Computed values

Crystal  Case  Functional  Shortest central atom–ligand distance d(W–Br) [Å]  Center-to-ligand d_max(W–Br) [Å]  min ∠Br-W-Br [deg]  ∠(Br–W–Br)_max [deg]
gaseous WBr3⁻  quintet, anion of: tungsten tribromide  ωB97X-D3(BJ)  2.496  2.507  94  133